We ran phonons alone in r²SCAN, at 300 K on NbGeSb (P4/nmm) and found that its electron MFP at 300 K from r²SCAN is 13.4 nm.
We ran phonons alone in r²SCAN, at 300 K on CaCu5-type LaCu5 and found that its electron MFP at 300 K from r²SCAN is 5.1 nm.